NaLi3PtO4 (space group Cm, no. 8)
functional: OFR2
remark: doubtful: it includes the strain energy of another functional's geometry
ΔE_mix vs. I4/m Li4PtO4 and I4/m Na4PtO4: 35.80 meV/atom

Na3LiPtO4 (space group Cm, no. 8)
functional: r2SCAN
ΔE_mix vs. I4/m Li4PtO4 and I4/m Na4PtO4: 23.76 meV/atom